| crystal | system | method | remark | result |
|---|---|---|---|---|
| H-terminated Ru(0001) with one H atom in every fcc hollow | reaction Ru(dmbd)(CO)3 → Ru(dmbd)(CO)2* + CO* (Ru(dmbd)(CO)3 = tricarbonyl(2,3-dimethylbutadiene)ruthenium), 1.01 nm² cell | rev-vdW-DF2//r2SCAN+rVV10 | not checked against measurements | adsorbed-product state energy with respect to the isolated reactants -0.13 eV |
| amorphous HfO₂ with 6.7 OH/nm² | reaction [C5H7O2]* + HfCpCl3 → Cl* + [C5H7O2]Hf(C5H5)Cl2* (HfCpCl3 = trichloro(cyclopentadienyl)hafnium) at a full inhibitor layer of acetylacetone (enol) (bound by Hacac + OH* → C5H7O2* + H2O; 3.3 per nm²), less one molecule per cell,, 1.19 nm² cell | r2SCAN+rVV10 | not checked against measurements; a higher saddle may lie on the way; an unconfirmed saddle; one patch of a glass that a learned potential made | TS energy relative to separated reactants 0.53 eV; reaction barrier from the adsorbed state 1.04 eV |
| clean TiN (100) facet | reaction [C2H3O2]* + Ru(cymene)(chd) → [C2H3O2]Ru(cymene)* + chd (Ru(cymene)(chd) = (1,3-cyclohexadiene)(p-cymene)ruthenium) at a full inhibitor layer of acetic acid (bound by AcOH → C2H3O2* + ½ H2; 5.6 per nm²), 1.78 nm² cell, gas at 10 Pa | transition-state theory on r2SCAN+rVV10 | not checked against measurements; from a constrained structure, not a true saddle; its electronic state is in doubt; the final products' energy is unknown; with estimated vibrations | lg(r_net / s⁻¹) per site, competing pathways excluded, T = 150 °C -55.8; lg(r_net / s⁻¹) per site, competing pathways excluded, T = 250 °C -45.6; lg(r_net / s⁻¹) per site, competing pathways excluded, T = 350 °C -38.7 |
| amorphous SiO₂ with 4.1 OH/nm² | reaction O-H* + NiCp2 → O-Ni(C5H5)* + CpH (NiCp2 = bis(cyclopentadienyl)nickel) at a full inhibitor layer of (dimethylamino)trimethylsilane (bound by SiMe3(NMe2) + H* → SiC3H9* + C2H7N; 2.8 per nm²), 1.45 nm² cell | optB88-vdW//r2SCAN+rVV10 | not checked against measurements; one patch of a glass that a learned potential made; the slab has a lower form | TS energy relative to separated reactants 2.02 eV; reaction barrier from the adsorbed state 2.76 eV; increase in TS energy caused by the inhibitor, relative to the uninhibited surface, each at its best site 2.02 eV; adsorbed-product state energy with respect to the isolated reactants 1.07 eV; reaction energy to the fully separated products, referenced to the separated reactants 0.97 eV |
| pristine W(110) | MoCl5 adsorbed on a full inhibitor layer of FC6H4NH2 (bound by FC6H4NH2 → C6H5NF* + ½ H2; 2.7 per nm²), less one molecule per cell,, 1.48 nm² cell, gas at 10 Pa | transition-state theory on rev-vdW-DF2//r2SCAN+rVV10 | not checked against measurements; with estimated vibrations | log₁₀ of the equilibrium fractional surface coverage of the undissociated molecule at 400 °C, reactions excluded 0.0 |
| pristine Cu(111) | reaction Si(NCO)4 → Si(NCO)3* + NCO* at a full inhibitor layer of aniline (bound by aniline → C6H6N* + ½ H2; 5.4 per nm²), less one molecule per cell,, 1.48 nm² cell | optB88-vdW//r2SCAN+rVV10 | not checked against measurements; a higher saddle may lie on the way; a surface atom is drawn up, over an unknown barrier; an unconfirmed saddle | TS energy relative to separated reactants 2.01 eV; reaction barrier from the adsorbed state 2.62 eV; increase in TS energy caused by the inhibitor, relative to the uninhibited surface, each at its best site 1.54 eV |